Formula & Space group & System & Method & Remark & Result & experiment \\
\hline
AgGaSe2 & P3m1 & - & hybrid DFT (HSE06) & - & theoretical density 6.341 g/cc; average nearest-neighbour interatomic distance 2.579 angstrom; unit-cell edge length a 3.770 angstrom; cell length c 7.140 angstrom; mean Ga-site bond distance (CN = 6) 2.606 angstrom & AgGaSe2 (chalcopyrite, I-42d): density 5.7 g/cm³ (298 K) \\
AgBC$_4$N$_4$ (silver tetracyanoborate) & P$\bar{4}$3m & at 3 gigapascals & DFT (PBEsol) & - & theoretical minimum direct energy gap 4.217 eV & - \\
Mo$_2$Se$_3$Te & P$\bar{6}$m2 & - & DFT-LDA & - & reciprocal of the direction-averaged inverse hole effective mass 0.760 m_e & - \\
Cu2ZnSnS2Se2 & P1 & P1 order with 50% unlike pairs & DFT (r2SCAN) & doubtful: the gap is so narrow that the bands may be crossed or inverted & theoretical E$_{gap}$ 0.05 eV & - \\
BiIn$_2$IrO$_8$ & Cmmm & +0.8% (001) biaxial strain & vdW-DF2 & - & mean density of states in a window of roughly ±0.4 eV centred on E$_F$ 0.262 states/eV per atom; electron spin polarization in an energy window around E$_F$ 15.28 %; largest local magnetic moment (spin contribution) 0.818 μ_B & - \\
HfZnPd6 & P4/mmm & - & hybrid DFT (HSE06) & - & theoretical E$_{gap}$ 0.00 eV & - \\
Mo$_2$AgScO$_8$ & P$\bar{3}$m1 & - & DD-r²SCANH & - & theoretical E$_{gap}$ 6.11 eV & - \\
CaCoS2O8 & C2/m & -1% uniaxial strain along [100] & PBEsol+DMFT & - & theoretical E$_{gap}$ 4.80 eV & - \\